According to HSE06 on r2SCAN geometries, an O atom (bonded to 2 In and 2 Ga; 3.97 Å from the defect) at interstitial H (charge -1; as H on metal; nearest metals Zn at 1.7 Å, Zn at 2.0 Å, In at 2.4 Å, In at 2.8 Å and Ga at 3.6 Å) in amorphous multicomponent oxide with In, Ga and Zn cations in a mole ratio of 2:3:1 (remark: such values missed their lab check; a learned potential made the glass; usually not the lowest form at this charge; includes a lasting rearrangement of the glass) has a nuclear quadrupole coupling constant C_Q of ¹⁷O of 4.13 MHz.

At the LAK on r2SCAN geometries level, an O atom (bonded to 1 Ga and 2 Zn; 3.40 Å from the defect) at an O vacancy (charge 0; the missing O was bonded to 2 Ga and 1 Zn; nearest metals Ga at 1.5 Å, Ga at 1.6 Å, Zn at 2.3 Å, Zn at 3.3 Å and Ga at 3.6 Å) in amorphous Ga-Zn oxide (Ga:Zn = 1:1) (remark: such values missed their lab check; a learned potential made the glass; the sign means little, as η is near 1) shows a nuclear quadrupole coupling constant C_Q of ¹⁷O of 4.04 MHz.